Simulation summary

La4Ni4Bi3Sb5 in P-4m2, #115 was studied in r2SCAN+rVV10, where its mean Bader basin volume (La) equals 22.9 Å³, its mean Bader basin volume (Ni) equals 14.7 Å³, its mean Bader basin volume (Bi) equals 33.9 Å³ and its mean Bader basin volume (Sb) equals 29.5 Å³.

Within r2SCAN, Ta14VW in Cmmm, #65 is found to have a mean Bader basin volume (Ta) of 17.8 Å³, a mean Bader basin volume (V) of 12.8 Å³ and a mean Bader basin volume (W) of 20.8 Å³.

Within r2SCAN+rVV10, Ra2OIF in C2/m, #12 is found to have a mean Bader basin volume (Ra) of 31.6 Å³, a mean Bader basin volume (O) of 20.5 Å³, a mean Bader basin volume (I) of 54.2 Å³ and a mean Bader basin volume (F) of 15.8 Å³.

Within r2SCAN, K2SrBe2Cl8 in R-3m is found to have a mean Bader basin volume (K) of 21.1 Å³, a mean Bader basin volume (Sr) of 20.9 Å³, a mean Bader basin volume (Be) of 1.8 Å³ and a mean Bader basin volume (Cl) of 31.5 Å³.

BaSrCuGeSi2 in Fmmm was studied in r2SCAN, where its mean Bader basin volume (Ba) equals 27.0 Å³, its mean Bader basin volume (Sr) equals 20.2 Å³, its mean Bader basin volume (Cu) equals 20.2 Å³, its mean Bader basin volume (Ge) equals 27.8 Å³ and its mean Bader basin volume (Si) equals 25.7 Å³.

Mn3RhS6 in R-3, #148 was studied in r2SCAN, where its mean Bader basin volume (Mn) equals 9.7 Å³, its mean Bader basin volume (Rh) equals 14.0 Å³ and its mean Bader basin volume (S) equals 21.9 Å³.

RbNiTc2O8 in C2/m, #12 was studied in r2SCAN+U, where its mean Bader basin volume (Rb) equals 26.4 Å³, its mean Bader basin volume (Ni) equals 8.6 Å³, its mean Bader basin volume (Tc) equals 11.7 Å³ and its mean Bader basin volume (O) equals 17.0 Å³.

YCo4Sn2Ge4 in I-42m was studied in r2SCAN, where its mean Bader basin volume (Y) equals 15.4 Å³, its mean Bader basin volume (Co) equals 13.0 Å³, its mean Bader basin volume (Sn) equals 20.2 Å³ and its mean Bader basin volume (Ge) equals 17.7 Å³.

RuRhPt4 in P4/mmm, #123 was studied in r2SCAN, where its mean Bader basin volume (Ru) equals 12.9 Å³, its mean Bader basin volume (Rh) equals 13.4 Å³ and its mean Bader basin volume (Pt) equals 15.6 Å³.

BaS2F10 in C2/c, #15 was studied in r2SCAN+rVV10, where its mean Bader basin volume (Ba) equals 23.4 Å³, its mean Bader basin volume (S) equals 10.3 Å³ and its mean Bader basin volume (F) equals 13.8 Å³.

Ti2VMo6 in C2/m, #12 was studied in r2SCAN, where its mean Bader basin volume (Ti) equals 10.3 Å³, its mean Bader basin volume (V) equals 12.0 Å³ and its mean Bader basin volume (Mo) equals 17.6 Å³.

HoIrSi in Pnma, #62 was studied in r2SCAN, where its mean Bader basin volume (Ho) equals 14.8 Å³, its mean Bader basin volume (Ir) equals 23.5 Å³ and its mean Bader basin volume (Si) equals 14.5 Å³.

Within r2SCAN, AcScPd2Ga2 in P-3m1, #164 is found to have a mean Bader basin volume (Ac) of 26.9 Å³, a mean Bader basin volume (Sc) of 11.1 Å³, a mean Bader basin volume (Pd) of 24.6 Å³ and a mean Bader basin volume (Ga) of 19.2 Å³.

Within r2SCAN, Ti5Fe4Pt in P4/mmm is found to have a mean Bader basin volume (Ti) of 10.1 Å³, a mean Bader basin volume (Fe) of 16.9 Å³ and a mean Bader basin volume (Pt) of 21.5 Å³.

Au3Zn7 in C2/m, #12 was studied in r2SCAN, where its mean Bader basin volume (Au) equals 20.6 Å³ and its mean Bader basin volume (Zn) equals 12.6 Å³.

Within r2SCAN, NbNi6Ge in P-6m2, #187 is found to have a mean Bader basin volume (Nb) of 12.2 Å³, a mean Bader basin volume (Ni) of 11.2 Å³ and a mean Bader basin volume (Ge) of 12.9 Å³.

LaY2Ag6 in P6/mmm, #191 was studied in r2SCAN, where its mean Bader basin volume (La) equals 22.6 Å³, its mean Bader basin volume (Y) equals 17.2 Å³ and its mean Bader basin volume (Ag) equals 24.8 Å³.

CsRb2RuCl6 in R-3m, #166 was studied in r2SCAN+rVV10, where its mean Bader basin volume (Cs) equals 37.4 Å³, its mean Bader basin volume (Rb) equals 27.5 Å³, its mean Bader basin volume (Ru) equals 13.4 Å³ and its mean Bader basin volume (Cl) equals 30.5 Å³.

Zr4Fe3Ru in P4/mmm, #123 was studied in r2SCAN, where its mean Bader basin volume (Zr) equals 14.1 Å³, its mean Bader basin volume (Fe) equals 18.0 Å³ and its mean Bader basin volume (Ru) equals 21.5 Å³.

LiSc2TaO6 in R3, #146 was studied in r2SCAN, where its mean Bader basin volume (Li) equals 3.4 Å³, its mean Bader basin volume (Sc) equals 8.5 Å³, its mean Bader basin volume (Ta) equals 9.1 Å³ and its mean Bader basin volume (O) equals 14.3 Å³.

CaLaFeCrO6 in Pc, #7 was studied in r2SCAN+U, where its mean Bader basin volume (Ca) equals 11.5 Å³, its mean Bader basin volume (La) equals 16.9 Å³, its mean Bader basin volume (Fe) equals 7.2 Å³, its mean Bader basin volume (Cr) equals 6.7 Å³ and its mean Bader basin volume (O) equals 11.9 Å³.

Within r2SCAN, K2NaFeH6 in C2/c, #15 is found to have a mean Bader basin volume (K) of 19.6 Å³, a mean Bader basin volume (Na) of 10.0 Å³, a mean Bader basin volume (Fe) of 11.6 Å³ and a mean Bader basin volume (H) of 10.5 Å³.

Within r2SCAN+rVV10, Rb2Ga2Se3 in C2/m, #12 is found to have a mean Bader basin volume (Rb) of 28.0 Å³, a mean Bader basin volume (Ga) of 18.2 Å³ and a mean Bader basin volume (Se) of 37.9 Å³.

Within r2SCAN, ZnSc6S4 in Cmcm, #63 is found to have a mean Bader basin volume (Zn) of 33.5 Å³, a mean Bader basin volume (Sc) of 12.6 Å³ and a mean Bader basin volume (S) of 24.5 Å³.